DFT results

According to rMS-RPBEl, CoNiMn2 (space group P4/mmm) (remark: doubtful: it includes the strain energy of another functional's geometry) has an energy of mixing ΔE_mix (reference states: NiMn and CoMn, both in space group Pm-3m) of -16.62 meV atom⁻¹.
At the rMS-RPBEl level, Co3NiMn4 (space group Im-3m, #229) (remark: doubtful: it includes the strain energy of another functional's geometry) shows an energy of mixing ΔE_mix (reference states: NiMn and CoMn, both in space group Pm-3m) of -3.081 meV atom⁻¹.